RPBE//rev-vdW-DF2 predicts that the reaction CHCOH* → COH* + CH* on Rh(111) (remark: not checked against measurements) has a ΔE of reaction with adsorbates at infinite separation of -0.52 eV.
r²SCAN+rVV10 gives the reaction Hf(NMe2)4 → C8H23HfN4* + H* (by C-H scission; Hf(NMe2)4 = tetrakis(dimethylamido)hafnium) at a full inhibitor layer of acetic acid (bound by AcOH → C2H3O* + O* + ½ H2; 3.9 per nm²) on Mo (110), bare (1.54 nm² cell) (remark: not checked against measurements; a product has no bond to the surface, and might desorb) a reaction energy from the separated reactants to the adsorbed products of -0.32 eV.
RPBE//rev-vdW-DF2 gives the splitting of adsorbed SiBrCl into adsorbed SiBr and one chlorine adatom on the silicon-terminated (210) face of TiSi (axis lengths b < c < a) (remark: not checked against measurements) a ΔE of reaction with adsorbates at infinite separation of -0.07 eV.
HSE06-D3(BJ)//r²SCAN+rVV10 predicts that the reaction N-SiCl3* + N2H4 → N-SiCl2(NHNH2)* + HCl (co-reactant's ligand exchange; following N-H* + SiCl4 → N-SiCl3* + HCl; the grafted Si is bonded to one NH of the surface) on β-Si3N4(0001) substrate with reactive-site densities of 6.0 NH2/nm² and 6.0 NH/nm² (1.50 nm² cell) (remark: not checked against measurements; other bonds change too) has an energy of the separated products relative to the separated reactants of 0.35 eV, a reaction energy from separated reactants to adsorbed products, before desorption of -0.84 eV and an energy needed to release the adsorbed product into the gas phase of 1.19 eV.
optB88-vdW//rev-vdW-DF2 predicts that the reaction cyclo[CH(CH(CH3)2)CH2CH2CH(CH3)CH2CH2]* → cyclo[C(CH(CH3)2)CH2CH2CH(CH3)CH2CH2]* + H* on Ru(10-15) (remark: not checked against measurements) has a ΔE of reaction with adsorbates at infinite separation of -0.07 eV.
optB88-vdW//rev-vdW-DF2 predicts that the SiH2Cl2* → SiHCl2* + H* step on the Si-terminated IrSi(011) slab (axes b < a < c) (remark: not checked against measurements) has a ΔE of reaction with adsorbates at infinite separation of -1.38 eV.
rev-vdW-DF2 predicts that the elementary step Mo(NH3)Cl4* → Mo(HCl)(NH2)Cl3* on β-Mo2N(001) with Mo/N termination (remark: this method puts whole depositions too far uphill) has a ΔE of reaction with adsorbates at infinite separation of 1.17 eV.
rev-vdW-DF2 predicts that CHCHCHCHCCHO* + O* → CCHCHCHCCHO* + OH* on Ir(211) (remark: not checked against measurements) has a ΔE of reaction with adsorbates at infinite separation of 0.38 eV.
optB88-vdW//r²SCAN+rVV10 gives the reaction Ge-H* + BuSH → Ge-SBu* + H2 (BuSH = butanethiol) on Si0.5Ge0.5(100), with OH on each dimer's Si and H on its Ge, on alternate sides of the row (1.22 nm² cell) (remark: not checked against measurements; one random arrangement of the alloy) a reaction energy from the separated reactants to the adsorbed products of -1.05 eV, a reaction energy between isolated reactants and isolated products of -0.97 eV and an energy cost of desorbing the volatile by-product of 0.08 eV.
optB88-vdW//rev-vdW-DF2 predicts that splitting of chemisorbed HCO into adsorbed CH and an oxygen adatom on Si-terminated TaSi2(10-12) (remark: not checked against measurements; the surface itself rearranges) has a ΔE of reaction with adsorbates at infinite separation of -2.01 eV.
optB88-vdW//rev-vdW-DF2 predicts that CH3NH* ⟶ CH2NH* + H* at the Al-terminated (110) facet of γ-phase TiAl (remark: not checked against measurements) has a ΔE of reaction with adsorbates at infinite separation of 0.34 eV.
rev-vdW-DF2 gives the reaction N(CH3)2* → CH3NCH2* + H* on Si/Ti-terminated C54-TiSi2(131) (axes a < b < c) (remark: not checked against measurements) a ΔE of reaction with adsorbates at infinite separation of -0.03 eV.
RPBE//rev-vdW-DF2 predicts that the elementary step CO2* → CO* + O* on the Si-terminated (011) surface of MnP-type RhSi (axes b < a < c) (remark: not checked against measurements) has a ΔE of reaction with adsorbates at infinite separation of 0.41 eV.
r²SCAN+rVV10 predicts that the etch step *TiCl2 + *O + HF(g) + H2O(g) → *TiCl2-F + *O-H + H2O(g) (HF splitting its H-F bond over TiCl2 and O, with H2O as the proton's relay) on chlorinated (110) surface of rutile TiO2 bearing 2.6 Cl/nm² at terminal sites and 2.6 Cl/nm² at bridging sites (at a site where one Ti atom starts bonded to O at 1.83, O at 1.84, O at 1.96, O at 2.01, Cl at 2.47, Cl at 2.50 Å, 1.15 nm² cell) (remark: not checked against measurements; includes the strain of a crowded layer; other bonds change too; sensitive to the slab's thickness; the product isn't quite the equation's) has a ΔE (separated reactants → separated products) of -0.64 eV, a reaction energy from the separated reactants to the adsorbed products, before desorption of -1.51 eV and an energy of the desorbed gaseous product relative to its adsorbed state of 0.87 eV.
rev-vdW-DF2 predicts that the Ti(NH2)Br4* fragmentation step giving TiBr4* + NH2* on a TiN(100) slab with an N/Ti mixed termination (remark: this method puts whole depositions too far uphill) has a ΔE of reaction with adsorbates at infinite separation of -0.03 eV.
rev-vdW-DF2 predicts that the decomposition of adsorbed Al(CH3CH(CH2)CH3)3Cl to adsorbed Al(CH3CH(CH2)CH3)3 and adsorbed Cl on IrAl(110) terminated by both Al and Ir (remark: this method puts whole depositions too far uphill; a bond is so stretched that an adsorbate may be little more than its pieces) has a ΔE of reaction with adsorbates at infinite separation of -0.20 eV.
rev-vdW-DF2 gives detachment of CH2CHCH from surface-bound Co(CH2CHCH), with both CH2CHCH and Co staying adsorbed, on Co(0001) (remark: this method puts whole depositions too far uphill) a ΔE of reaction with adsorbates at infinite separation of -0.06 eV.
rev-vdW-DF2//r²SCAN+rVV10 predicts that the etch step *ReF5 + *F → ReF6(g) (the Re is an adatom, and takes F from the terrace) on Re(0001) whose terrace holds 3.8 F atoms per nm² (1.05 nm² cell) (remark: not checked against measurements; the open-shell product is less sure) has a reaction energy to the separated products of 2.79 eV.
optB88-vdW//r²SCAN+rVV10 predicts that the reaction O-[C3H9Si]* + MoCl5 → O-MoCl4* + [C3H9Si]Cl at a full inhibitor layer of (dimethylamino)trimethylsilane (bound by SiMe3(NMe2) + H* → SiC3H9* + C2H7N; 2.5 per nm²) on amorphous Si2N2O surface terminated with 1.7 NH2, 3.4 OH and 3.4 NH groups per nm² (1.18 nm² cell) (remark: not checked against measurements; its edge-sharing tetrahedra may be unusually reactive; one patch of a glass that a learned potential made; the slab has a lower form) has a reaction energy between isolated reactants and isolated products of -0.16 eV.
rev-vdW-DF2//r²SCAN+rVV10 gives the reaction [C5H7O2]* + Ru(tmm)(CO)3 → [C5H7O2]Ru(tmm)(CO)2* + CO (Ru(tmm)(CO)3 = tricarbonyl(trimethylenemethane)ruthenium) at a full inhibitor layer of acetylacetone (enol) (bound by Hacac + OH* → C5H7O2* + H2O; 2.8 per nm²), less one molecule per cell, on Cu2O(100) with a bridging OH density of 5.6 nm⁻², as a model of the native oxide on Cu (1.43 nm² cell) (remark: not checked against measurements) a reaction energy from the separated reactants to the adsorbed products of 1.15 eV.
r²SCAN+rVV10//rev-vdW-DF2 predicts that the reaction Co(EtCp)* → Co(cyclo[C(CHCH3)CHCHCHCH])* + H* on Si-terminated CoSi2(111) (remark: this method puts whole depositions too far uphill) has a ΔE of reaction with adsorbates at infinite separation of 0.01 eV.
RPBE//rev-vdW-DF2 predicts that Ni(CH3N(CH2)CH2CH2N(CH3)CH3)* dissociating to Ni* + CH3N(CH2)CH2CH2N(CH3)CH3* on NiSi(111) terminated by both Ni and Si (remark: this method puts whole depositions too far uphill) has a ΔE of reaction with adsorbates at infinite separation of 0.69 eV.
optB88-vdW//rev-vdW-DF2 predicts that *PH2 → *PH + *H on the Al/Co-terminated CoAl(110) facet (remark: not checked against measurements) has a ΔE of reaction with adsorbates at infinite separation of -0.25 eV.
rev-vdW-DF2 predicts that splitting of chemisorbed SiF2I into adsorbed SiF2 and an iodine adatom on Si-terminated NiSi2(111) (remark: not checked against measurements) has a ΔE of reaction with adsorbates at infinite separation of 0.03 eV.